DFT results

formula & symmetry & system & method & remark & net spin moment of the cell [μB] & largest spin moment on one atom [μB] \\
\hline
WMoS2Se2 & Pmn21 & Sc substituting for W, 1 in 4 & r2SCAN+rVV10 & doubtful: the moment doesn't fit the electron count, so bands are partly filled on this k-mesh & 2.062 & 0.336 \\
tetragonal Y$_2$MnSe$_4$ & No. 141 & gallium-on-manganese substitution, 1 in 4 & DFT (LDA) & doubtful: the moment doesn't fit the electron count, so bands are partly filled on this k-mesh & 14.89 & 4.678 \\